- Ti₂ReHg (100) surface [No. 225]: r2SCAN+rVV10 surface energy γ 2.4 J/m^2
- Zn2Mn2Nb2O9 [P-3c1]: DFT-r2SCAN elastic shear modulus 52 GPa, Young's modulus E 139 GPa
- Ba₂ZnAs₂ [No. 72]: AMSET without the carriers' screening of phonons (r2SCAN's bands fitted to HSE06's, with spin-orbit coupling) polar optical phonon (POP) fraction of intrinsic electron scattering at 600 K 98 %, n-type power factor anisotropy at 600 K (AMSET, best-axis peak over worst-axis value at the same doping) 2.0, AMSET-calculated best-axis power factor (PF) at 600 K, maximized over electron concentration 14.9 μW/(cm K²), electrical conductivity σ calculated with AMSET for 10¹⁹ cm⁻³ electron doping at 600 K 19 S/cm, μn from AMSET at 600 K and 10¹⁹ electrons/cm³ 12 cm² V⁻¹ s⁻¹
- Tm₂TeO₆ [No. 136]: DFT-r2SCAN atomic volume 13 Å^3/atom